First-principles data

Calculations on rhombohedral CrCl3(0001) covered by trigonal TiS2(0001) with r2SCAN+rVV10 yield a separation work of 0.273 J m⁻², a shortest nearest-neighbor distance across the interface of 3.62 Å and an interface dipole of 0.135 eV.

With r2SCAN+rVV10, we obtain for tetragonal CuGaS2(110) covered by rhombohedral RbLuSe2(10-14) a separation work of 0.487 J m⁻², a shortest nearest-neighbor distance across the interface of 2.41 Å and an interface dipole of -0.763 eV.

With r2SCAN+rVV10, we obtain for orthorhombic BaTiO3(100) covered by cubic GaP(110), coincidence cell 2 a separation work of 0.738 J m⁻², a shortest nearest-neighbor distance across the interface of 1.91 Å and an interface dipole of 1.16 eV.

With r2SCAN+rVV10, we obtain for tetragonal TaAs(103) covered by hexagonal Mg(0001) a separation work of 1.48 J m⁻², a shortest nearest-neighbor distance across the interface of 2.54 Å and a work function of Mg minus that of TaAs of -1.03 eV.

With r2SCAN+rVV10, we obtain for tetragonal BaTiO3(110) covered by cubic CdS(110), coincidence cell 2 a separation work of 1.14 J m⁻², a shortest nearest-neighbor distance across the interface of 2.46 Å and an interface dipole of 1.03 eV.

Calculations on Fm-3m NbN(100) on Pm-3n V3Sn(100) with r2SCAN+rVV10 yield a separation work of 2.98 J m⁻², a shortest nearest-neighbor distance across the interface of 2.01 Å and a work function of NbN minus that of V3Sn of -0.814 eV.

Calculations on orthorhombic Nb3B4(001) covered by orthorhombic YSi(111) with r2SCAN+rVV10 yield a separation work of 3.18 J m⁻², a shortest nearest-neighbor distance across the interface of 2.45 Å and a work function of YSi minus that of Nb3B4 of -0.381 eV.

Calculations on orthorhombic Ta3N5(001) covered by tetragonal AgGaS2(110) with r2SCAN+rVV10 yield a separation work of 1.39 J m⁻², a shortest nearest-neighbor distance across the interface of 1.92 Å and an interface dipole of 1.37 eV.

Calculations on fcc Rh(111) covered by rhombohedral Bi(0001) with r2SCAN+rVV10 yield a separation work of 1.80 J m⁻², a shortest nearest-neighbor distance across the interface of 2.76 Å and a work function of Bi minus that of Rh of -0.919 eV.

With r2SCAN+rVV10, we obtain for I4/mmm TaNi2(001) on Fm-3m TiN(100) a separation work of 3.39 J m⁻², a shortest nearest-neighbor distance across the interface of 1.90 Å and a work function of TaNi2 minus that of TiN of 2.26 eV.

With r2SCAN+rVV10, we obtain for tetragonal TaMoN(001) covered by hexagonal MoC(10-10) a separation work of 2.36 J m⁻², a shortest nearest-neighbor distance across the interface of 2.14 Å and a work function of MoC minus that of TaMoN of 2.56 eV.

Calculations on Cmcm YGe(010) on Fm-3m Au(111) with r2SCAN+rVV10 yield a separation work of 2.34 J m⁻², a shortest nearest-neighbor distance across the interface of 2.71 Å and a work function of YGe minus that of Au of -2.53 eV.